Calculated properties

Q: What does r²SCAN+rVV10 give for the (11-20) surface of RbYSeS (space group R3m)?
A: The surface energy is 0.75 J/m2.

Task: estimate the DFT (r2SCAN) result for a (2-1-13)-oriented surface of CdPoO$_3$ (space group R-3).
Answer: surface energy 0.60 J/m2